DFT results

transition-state theory on r²SCAN+rVV10 predicts that the reaction O-[C4H12NSi]* + Hf(NEtMe)4 → O-Hf(NEtMe)3* + [C4H12NSi]NEtMe (Hf(NEtMe)4 = tetrakis(ethylmethylamido)hafnium) at a full inhibitor layer of bis(dimethylamino)dimethylsilane (bound by SiMe2(NMe2)2 + H* → SiC4H12N* + C2H7N; 2.1 per nm²) on a-SiO₂ with a surface OH coverage of 4.1 per nm² (cell footprint 1.45 nm², gas pressure set to 10 Pa) (remark: not checked against measurements; an unconfirmed saddle; one patch of a glass that a learned potential made; the slab has a lower form; with estimated vibrations) has a log10 of the prefactor of the reaction from the adsorbed state in s⁻¹ (250 °C) of 8.7 and a log10 of the rate constant of the reaction from the adsorbed state in s⁻¹ (250 °C) of -13.9. r2SCAN gives a Zn atom (bonded to 4 O at 1.87 to 2.04 Å) in low-density a-InGaZnO₄ model with ρ = 5.53 g·cm⁻³ (pristine structure from quench run 3) (remark: such values missed their lab check; a learned potential made the glass) a quadrupole coupling C_Q of ⁶⁷Zn of 28.6 MHz and a field-gradient asymmetry η of 0.70. PBEsol on r²SCAN geometries predicts that an Ag atom inserted into amorphous Ru₅₀Ta₅₀ (atom relaxed after insertion at the largest voids, unweighted mean over sites) (remark: the same calculation in r2SCAN missed its lab check; a learned potential made the glass; some hops end in hardly any well; single hops understate the barrier to diffusion) has a barrier of the easiest single hop of 1.39 eV. r²SCAN with spin–orbit coupling + Boltzmann transport with a constant mean free path predicts that LaIrP (I41md) (r2SCAN structure) (remark: the same calculation in r2SCAN missed its lab check) has an apparent carrier density from the size of the mean Hall coefficient at 295 K of 2.85 ×10²² cm⁻³ and a Hall mobility at 295 K per nm of mean free path of 1.06 cm²/(V s). r²SCAN+rVV10 gives a full inhibitor layer of CF3COOH (bound by CF3COOH + OH* → C2O2F3* + H2O) on a-Al₂O₃ with a surface OH coverage of 7.2 per nm² (lateral cell area 1.11 nm², 3.6 molecules per square nanometre) (remark: one patch of a glass that a learned potential made; the slab has a lower form) a mean length of the O-Al bonds to the surface of 1.90 Å, a mean Bader charge of a molecule's largest adsorbed fragment of -0.88 e and a change in the cell's dipole moment from the uninhibited surface (positive if its positive end points outward) of -0.83 e Å. RPBE predicts that an ordered alloy with Ga on 1 of 4 Al sites in AlN (P63mc) (wurtzite structure, neutral Al3GaN4 cell of symmetry P3m1, Ga fills whole (0001) planes, in tension along [0001], other stresses relaxed) (remark: not checked against measurements; earlier instabilities weren't tested) has an ideal tensile strength (first peak of the true stress) of 32.7 GPa, an engineering tensile strain at the peak stress of 14.1 % and a change in the ideal tensile strength from the pure host's of -7.8 %. ωB97M-V/SMD//B3LYP-D4 predicts that the aqueous cleavage of the Ga-O bond of Ga(OH)2(H2O)-OIn(OH)2(H2O) (a cluster model of an oxide of In, Ga, Zn or Sn, such as IGZO or ITO) by H3PO4 (3 further explicit waters, etchant at 1 mol/L, a path on which the metal first binds the new group) (remark: this method missed its lab check; the metal has fewer neighbors than in many solids, so may react far more easily than its film; the metal may hold too few waters; ωB97M-V's barriers on metals are below measured ones; forms with a further bridge, which can be much lower, were left out) has a Gibbs energy barrier at 25 °C (largest rise from the reactants or any minimum reached first) of 47.9 kJ/mol and a log10 of the Eyring rate per bond in s⁻¹ (25 °C, 1 mol/L of etchant) of 4.4. r²SCAN with a full core hole gives an O atom (neighbours Ga at 1.85 Å (which has 5 O), In at 2.07 Å (5 O), In at 2.09 Å (6 O)) in amorphous In-Ga mixed oxide with a molar In-to-Ga ratio of 1:1 (pristine, quenched model 2, 1 eV broadening, energies calibrated against the measured ZnO peak) (remark: not checked against measurements; a learned potential made the glass) a peak cross-section of the O K-edge absorption (1st of 4 peaks) of 1.03 Mb, a peak cross-section of the O K-edge absorption (2nd of 4 peaks) of 0.75 Mb, a peak cross-section of the O K-edge absorption (3rd of 4 peaks) of 0.78 Mb and a peak cross-section of the O K-edge absorption (4th of 4 peaks) of 0.43 Mb. transition-state theory on rev-vdW-DF2//r²SCAN+rVV10 gives the reaction Cl* + AlMe2* → AlMe2Cl (ligand's removal by a reducing agent's fragment; following AlMe2Cl → AlMe2* + Cl*; the grafted Al is bonded to three Mo of the surface) on bare Mo(110) facet (1.12 nm² surface cell) (remark: not checked against measurements; the products lie above the transition state) a log10 of the rate constant of crossing the barrier in s⁻¹ (100 °C) of 6.2, a log10 of the rate constant of crossing the barrier in s⁻¹ (200 °C) of 7.4, a log10 of the rate constant of crossing the barrier in s⁻¹ (300 °C) of 8.3 and a log10 of the rate constant of crossing the barrier in s⁻¹ (400 °C) of 8.9. RPBE ΔSCF on r²SCAN+rVV10 geometries gives a surface Ru atom (bonded to 9 Ru, and to F of the adsorbate; 1.2 Å below the adsorbate-free surface's top heavy atom) beside reacted hexafluorobutadiene (split into F (on Ru) and C4F5 (on O and Ru)) on O-precovered Ru(0001) (0.25 ML, hcp sites, 2×2) (0.99 nm⁻² coverage) (remark: its lab check passed, but had no case like this; other products may be lower) a core-level Ru 3d5/2 binding energy (from the Fermi level, calibrated to one measured line) of 279.71 eV and a core-level Ru 3d5/2 binding-energy shift (relative to the substrate's own line) of -0.28 eV. ωB97M-V//PBE0-D3(BJ) predicts that the gas-phase reaction In(NHtBu)3 → In(NH2)(NHtBu)2 + Me2C=CH2 (remark: not checked against measurements) has a reaction enthalpy at 298 K of 63.2 kJ/mol, a Gibbs energy of reaction at 298 K and 1 bar of 4 kJ/mol, a Gibbs energy of reaction at 500 K and 1 bar of -38 kJ/mol and a Gibbs energy of reaction at 700 K and 1 bar of -81 kJ/mol. ωB97X-D3(BJ) predicts that gaseous GaMe(OH)2⁻ (doublet, anion of: dihydroxo(methyl)gallium) has a Ga-C distance of 2.021 Å, a shortest Ga-O distance (center to ligand) of 1.876 Å, a longest Ga-O distance (center to ligand) of 1.892 Å, a smallest C-Ga-O angle of 108 degrees, a largest C-Ga-O angle of 113 degrees and a O-Ga-O angle of 104 degrees. scalar-relativistic r²SCAN gives a pair of neutral B and C atoms in vacuum (lowest electronic state found, interaction energy divided by the bare nuclear Coulomb repulsion) (remark: not checked against measurements) a screening function (0.05 Å apart) of 0.737, a screening function (0.07 Å apart) of 0.664, a screening function (0.1 Å apart) of 0.576, a screening function (0.125 Å apart) of 0.516, a screening function (0.15 Å apart) of 0.462 and a screening function (0.2 Å apart) of 0.368. one-shot HSE06 on r²SCAN+rVV10 orbitals and geometries gives an m-ZrO₂ (1̄11) slab in vacuum (P21/c, 6 cation layers) (2 substitutional Al (Zr site, second cation layer) and 1 V_O per 44 Å² supercell, clean slab) (remark: not checked against measurements) a solution energy (taking up corundum and giving off monoclinic ZrO2) of 1.077 eV per Al. r²SCAN+rVV10 on rescaled rev-vdW-DF2 geometries gives Ru in place of one Si atom 1.4 Å below the Si-terminated MnP-type RhSi(011) surface (axes b < a < c) (remark: the same calculation in rev-vdW-DF2 missed its lab check on pure metals) a substitution energy (Ru taken from solid Ru, Si returned to solid Si) of 3.65 eV and a segregation energy (from the like site 4.2 Å deep, negative if this site is favored) of -0.51 eV. PBEsol gives the (243) surface of Al3Sc (L12 structure, unreconstructed, vicinal to (111), lowest-energy edge termination in PBEsol at midway chemical potentials, whose least coordinated atom is Sc with 6 neighbours, with 0.33 more Sc atoms per period than the crystal and its terraces would have) (remark: not checked against measurements) a surface energy (chemical potentials midway between the pure elements' limits) of 1.60 J/m2. r2SCAN predicts that an O atom (bonded to 1 Ga and 2 Zn; 3.82 Å from the defect) at an O vacancy holding one H (charge +1; as H on metal; the missing O was bonded to 1 In, 1 Ga and 2 Zn; nearest metals Ga at 1.7 Å, Zn at 2.1 Å, Zn at 2.3 Å, In at 2.8 Å and Ga at 3.5 Å) in a-In–Ga–Zn–O with cation ratio In:Ga:Zn = 1:3:2 (remark: such values missed their lab check; a learned potential made the glass) has a quadrupole coupling C_Q of ¹⁷O of 5.01 MHz and a field-gradient asymmetry η of 0.18. LAK on r²SCAN geometries predicts that an In atom (neighbours O at 2.09, 2.13, 2.15, 2.24 and 2.25 Å; nearest metal Zn at 3.22 Å; 2.18 Å from the defect) at an O vacancy (charge +1; the missing O was bonded to 2 In and 2 Zn; nearest metals Zn at 1.7 Å, In at 2.1 Å, In at 2.2 Å, Zn at 2.9 Å and Zn at 3.4 Å) in amorphous In-Ga-Zn oxide (In:Ga:Zn = 5:1:3) (remark: not checked against measurements; a learned potential made the glass; the structure isn't a minimum in HSE06; it may ionize in a larger cell; the isotropic part lacks core polarization; this form is never the stable one in HSE06) has an isotropic ¹¹⁵In hyperfine coupling of 154 MHz, a principal ¹¹⁵In hyperfine value (smallest in size) of 134 MHz, a principal ¹¹⁵In hyperfine value (middle in size) of 136 MHz and a principal ¹¹⁵In hyperfine value (largest in size) of 192 MHz. r²SCAN-D4//ωB97X-D3(BJ) gives gaseous TiF(NH3) (name: amminefluorotitanium) (remark: not checked against measurements) an anion vertical detachment energy of 0.47 eV. RPBE gives the Σ5 (110)/(7-10)[001] asymmetric tilt grain boundary in bcc W (remark: not checked against measurements) a work of separation of 4.29 J/m². HSE06 predicts that a V_O-V_Sn pair in rutile tin dioxide (P4₂/mnm, #136) (ground-state configuration in each charge state) (remark: not checked against measurements) has a lowest principal value of the elastic dipole (positive if it expands the crystal) (charge -2, Fermi level at the valence band top) of 3.6 eV, a middle principal value of the elastic dipole (positive if it expands the crystal) (charge -2, Fermi level at the valence band top) of 5.9 eV and a highest principal value of the elastic dipole (positive if it expands the crystal) (charge -2, Fermi level at the valence band top) of 16.3 eV. PBE0-D3(BJ) on r²SCAN+rVV10 geometries predicts that SiCO glass without hydrogen (carbon content 9 at.%, represented by Si₄₂C₁₀O₆₄) (5 cells, 116 atoms per cell) (remark: the glass is a bond-switching model) has a calculated median gap at Γ with tail states of 6.71 eV. r2SCAN predicts that Cl on O's site in amorphous In2O3 (charge +1, as a chloride ion, with Cl bonded to In at 2.48 Å, In at 2.53 Å, In at 2.68 Å, In at 2.82 Å) (remark: a learned potential made the glass) has a highest harmonic wavenumber of the defect's atoms, with the host held of 285 cm-1 and a Bader charge of that Cl of -0.63 e. scalar-relativistic ωB97M-V predicts that an isolated pair of neutral B and Tc atoms (lowest electronic state found, head-on collision, by centre-of-mass energy) (remark: not checked against measurements) has a distance of closest approach (at 1 eV) of 1.323 Å, a distance of closest approach (at 3 eV) of 1.273 Å, a distance of closest approach (at 10 eV) of 1.161 Å, a distance of closest approach (at 30 eV) of 1.003 Å, a distance of closest approach (at 100 eV) of 0.784 Å and a distance of closest approach (at 300 eV) of 0.578 Å.